Computed values

crystal, system, theory, remark, reaction energy for dissociation at 0 K [eV]
the gas-phase dissociation CF3CN⁺ → CF3C + N⁺, parent molecule: trifluoroacetonitrile, ωB97M-V//ωB97X-D3(BJ), not checked against measurements, 10.21